Simulation summary

hafnon (HfSiO₄), fluorine-hydrogen pair (F_O–Hᵢ), global-minimum configuration found for each charge state / r²SCAN (remark: not checked against measurements) / Ω_rel at q = 0 2.3 Å3 / slope of the defect formation energy versus biaxial strain in the (001) plane (tensile positive) for charge state 0 -2 meV/% / lowest slope of formation energy vs. tensile strain among defect orientations, uniaxial stress along [100], charge 0 -8 meV/% / strain derivative of the defect formation energy for uniaxial stress along [100] (tensile strain positive), charge state 0, maximum over defect orientations 6 meV/%
O-covered Ir(111) (0.25 ML, fcc sites, 2×2), surface Ir atom (bonded to 9 Ir, and to O of the adsorbate; 1.2 Å below the adsorbate-free surface's top heavy atom; one of 2 alike) beside reacted EtCOOH (split into C3H5O (on Ir and O) and OH (on Ir)), adsorbed at an areal density of 0.98/nm² / r²SCAN+rVV10 (remark: other products may be lower) / min. Ir-Ir bond distance 2.68 Å / upper end of the Ir–Ir bond-length range 2.75 Å / Ir(surface)-O(adsorbate) bond distance 1.97 Å